Calculated properties

[PBEsol+DMFT at 600 K, paramagnetic] HfCo2Si2 in I4/mmm, kelvin: 600: band gap of the paramagnetic state from DMFT = 0.0 eV, mass enhancement m*/m from DFT+DMFT = 1.2, Sommerfeld coefficient γ per formula unit from DMFT = 8.6 mJ/(mol K²), maximum persistent local magnetic moment along one axis in the paramagnetic state (DMFT) = 0.1 μ_B, maximum root-mean-square z component of the instantaneous local moment in DMFT = 1.29 μ_B
[PBEsol+DMFT at 600 K, paramagnetic] FeO in Immm, double counting: following, kelvin: 600: band gap of the paramagnetic state from DMFT = 2.4 eV, maximum persistent local magnetic moment along one axis in the paramagnetic state (DMFT) = 3.9 μ_B, maximum root-mean-square z component of the instantaneous local moment in DMFT = 3.87 μ_B
[PBEsol+DMFT at 600 K, paramagnetic] Rb2CrSe2 in Ibam, double counting: following, kelvin: 600: band gap of the paramagnetic state from DMFT = 0.0 eV, maximum persistent local magnetic moment along one axis in the paramagnetic state (DMFT) = 3.9 μ_B, maximum root-mean-square z component of the instantaneous local moment in DMFT = 4.06 μ_B
[PBEsol+DMFT at 600 K, paramagnetic] La₂FePdO₆ in C2/m, double counting: following, kelvin: 600: band gap of the paramagnetic state from DMFT = 0.0 eV, maximum persistent local magnetic moment along one axis in the paramagnetic state (DMFT) = 4.3 μ_B, maximum root-mean-square z component of the instantaneous local moment in DMFT = 4.38 μ_B
[PBEsol+DMFT at 600 K with a fixed double counting, paramagnetic] half-Heusler TiFeSb, double counting: fixed, kelvin: 600: band gap of the paramagnetic state from DMFT = 0.0 eV, mass enhancement m*/m from DFT+DMFT = 2.0, Sommerfeld coefficient γ per formula unit from DMFT = 38.3 mJ/(mol K²), maximum persistent local magnetic moment along one axis in the paramagnetic state (DMFT) = 1.0 μ_B, maximum root-mean-square z component of the instantaneous local moment in DMFT = 1.87 μ_B